Within r2SCAN-D4//ωB97X-D3(BJ), the gas-phase ion-pair formation e⁻ + Mo(NtBu)2Br2 → Mo(NtBu)Br2⁻ + NtBu⁺ (rearranged) + e⁻ (remark: not checked against measurements; the double hybrid and the other functionals disagree; a ground state's spin is unsure) is found to have a thermochemical threshold energy at 0 K of 8.83 eV. Within B2GP-PLYP-D3(BJ)//ωB97X-D3(BJ), the gas-phase dissociative electron attachment e⁻ + Hf(NMe2)2(OEt) → Hf(NMe2)2 + OEt⁻ (remark: not checked against measurements) is found to have a thermochemical threshold energy at 0 K of 3.39 eV. Within r2SCAN-D4//ωB97X-D3(BJ), the gas-phase dissociative ionization e⁻ + SeCl(OMe) → SeCl⁺ + OCH3 + 2 e⁻ (remark: not checked against measurements) is found to have a thermochemical threshold energy at 0 K of 11.41 eV. Within r2SCAN-D4//ωB97X-D3(BJ), the gas-phase dissociative electron attachment e⁻ + Nb(NtBu)(NEt2)2 → Nb(NtBu)(NEt2)⁻ + NEt2 (remark: not checked against measurements; a ground state's spin is unsure) is found to have a thermochemical threshold energy at 0 K of 3.07 eV. Within B2GP-PLYP-D3(BJ)//ωB97X-D3(BJ), H⁻ production by DEA to gas-phase C2H with C2 as the neutral fragment (parent molecule: ethynyl radical) (remark: not checked against measurements) is found to have a thermochemical threshold energy at 0 K of 4.35 eV. Within CCSD(T)//ωB97X-D3(BJ), the gas-phase dipolar dissociation e⁻ + [CuCl]2 → CuCl⁺ + CuCl⁻ + e⁻ (remark: not checked against measurements) is found to have a thermochemical threshold energy at 0 K of 11.14 eV. the electron-impact fragmentation of Co(O)H gas into the cation CoO⁺ and the atomic anion H⁻ was studied in CCSD(T)//ωB97X-D3(BJ) (remark: not checked against measurements; some of this molecule's thresholds have a large triples correction), where its thermochemical threshold energy at 0 K equals 10.45 eV. the electron-impact fragmentation of PtO3 gas into the cation PtO2⁺ and the atomic anion O⁻ was studied in ωB97M-V//ωB97X-D3(BJ) (remark: not checked against measurements; unsure, as CCSD(T) disagrees; the double hybrid and the other functionals disagree; spin-contaminated), where its thermochemical threshold energy at 0 K equals 12.18 eV. Within r2SCAN-D4//ωB97X-D3(BJ), the gas-phase ion-pair formation e⁻ + SbCl2(OEt) → SbCl(OEt)⁺ + Cl⁻ + e⁻ (remark: not checked against measurements) is found to have a thermochemical threshold energy at 0 K of 7.50 eV. Cl⁻ production by DEA to gas-phase GeHFCl with GeHF as the neutral fragment was studied in CCSD(T)//ωB97X-D3(BJ) (remark: not checked against measurements), where its thermochemical threshold energy at 0 K equals -1.02 eV. the gas-phase ion-pair formation e⁻ + SiCl2 → SiCl⁺ + Cl⁻ + e⁻ was studied in ωB97M-V//ωB97X-D3(BJ) (remark: not checked against measurements), where its thermochemical threshold energy at 0 K equals 8.08 eV. the reaction WO2Cl(g) + e⁻ → WO2⁺(g) + Cl(g) + 2e⁻ was studied in B2GP-PLYP-D3(BJ)//ωB97X-D3(BJ) (remark: not checked against measurements), where its thermochemical threshold energy at 0 K equals 13.48 eV.